DFT results

B$_{6}$Sb (R$\bar{3}$m, No. 166) | r²SCAN+rVV10 | G 147 GPa | tensile modulus 342 GPa
MnB$_{2}$ (R$\bar{3}$m, No. 166) | DFT (r2SCAN) | G 185 GPa | tensile modulus 417 GPa
Cu2MnWTe5 (P-421m) | r²SCAN+rVV10 | G 17 GPa | tensile modulus 41 GPa
Hf2TiNbGe2 (P-4m2) | DFT (r2SCAN) | G 71 GPa | tensile modulus 184 GPa
SrNi5 (P6/mmm) | DFT (r2SCAN) | G 59 GPa | tensile modulus 154 GPa
Na$_{12}$Co$_{4}$O$_{25}$C$_{8}$Cl$_{3}$ (P$\bar{1}$, No. 2) | r²SCAN+U | G 24 GPa | tensile modulus 62 GPa
Rh$_{3}$CoO$_{6}$ (R3, No. 146) | DFT (r2SCAN) | G 123 GPa | tensile modulus 318 GPa
Rh$_{4}$Co$_{3}$Zr (P4/mmm, No. 123) | DFT (r2SCAN) | G 87 GPa | tensile modulus 228 GPa